[DFT-PBEsol] Cu2NBr (C2): lattice constant a = 5.017 Å, b = 5.068 Å, length of lattice vector c = 5.594 Å, crystal density = 5.426 g/cc, average nearest-neighbor distance = 1.973 Å, conventional unit cell angle β = 108.0 deg
[DFT-PBE] VCrSe2 (No. 12): lattice constant a = 6.237 Å, b = 3.866 Å, length of lattice vector c = 6.005 Å, crystal density = 5.987 g/cc, average nearest-neighbor distance = 2.576 Å, conventional unit cell angle β = 91.77 deg